We ran DFT-r2SCAN on Cd$_{2}$ZnTe$_{3}$ [Imm2] (uniaxial [001] strain of +0.75%) and found that its energy relative to the unstrained cell is 0.173 meV/atom and its uniaxial stress, positive in tension is 0.227 GPa.
We ran PET-OMAD-S (machine-learned potential) on Ru$_{2}$NbN$_{2}$ [R3m] (remark: doubtful: the cell's symmetry or starting geometry may have kept it from a lower structure) and found that its lowest optical phonon at the zone centre (negative if imaginary) is -81.69 cm⁻¹.
We ran DFT-PBEsol on La$_{4}$MnFe$_{3}$Si$_{4}$ [P$\bar{4}$m2] (biaxially strained by +1.5% in the (110) plane) and found that its lattice constant a is 4.080 Å, its lattice constant c is 14.24 Å, its density is 6.240 g/cm³, its mean distance to the nearest neighbour is 2.553 Å, its shortest distance from Fe to its first shell of neighbours is 2.318 Å and its longest distance from Fe to its first shell of neighbours is 2.338 Å.
We ran DFT-PBEsol on Na$_{4}$RuIrO$_{6}$ [C2] and found that its largest spin moment on one atom is 1.158 μB.
We ran DFT (LDA) on D022 tantalum trialuminide [I4/mmm] (remark: without LO-TO splitting) and found that its highest zone-center phonon frequency is 372 cm⁻¹.
When TiSiN$_{2}$O [Cc] is calculated with DFT-PBEsol, the density is 2.823 g/cm³, the mean distance to the nearest neighbour is 1.711 Å, the lattice constant a is 9.552 Å, the lattice constant b is 5.807 Å, the lattice constant c is 5.089 Å and the β of the conventional cell is 90.11 °.
When SiGe$_{2}$N$_{4}$ [P2$_{1}$/m] is calculated with MS2, the computed smallest direct gap is 3.099 eV.
When ZnCdBi$_{4}$O$_{12}$ [Pm] (ε$_{biax}$ = +1.6% in the (100) plane, all other strains zero) is calculated with DFT-PBE, the mean distance to the nearest neighbour is 2.142 Å, the shortest distance from Zn to its first shell of neighbours is 2.078 Å and the longest distance from Zn to its first shell of neighbours is 2.281 Å.
When HfMoN$_{2}$ [Pnnm] (uniaxial [010] strain of +0.5%) is calculated with DFT-PBEsol, the longest distance from N to its first shell of neighbours is 2.231 Å and the mean transverse strain is -0.130 %.
When ZrW$_{5}$N$_{6}$ [C2/m] is calculated with DFT-PBEsol, the density of states within about 0.4 eV of the Fermi level is 0.423 states/eV per atom.
We ran DFT-PBE on Mn2SbBi [P-6m2] and found that its volume is 22 Å³ per atom.
We ran DFT-PBEsol on ordered Sc$_{0.75}$In$_{0.25}$N [P4/mmm] and found that its computed smallest direct gap is 0.244 eV.